Formula; Space group; Case; Theory; Remark; Result
Hg2O6WZn; R-3; -; DFT (r2SCAN); -; volume 12 Å³/atom
MgS2; Pnnm; -; HSEsol; -; heat of formation -1.1 eV per atom
Ge4IrNa; I4/mcm; NSP calculation; DFT (r2SCAN); -; "ρ_calc 6.89 g/cm3; E_coh per atom 4.08 eV per atom; total DOS at the Fermi energy 0.17 per eV per atom"
C7Fe4Si2Ta7; I4/mmm; -; DFT (r2SCAN); the magnetic order is undecided; magnetic moment 0.4 Bohr magnetons per atom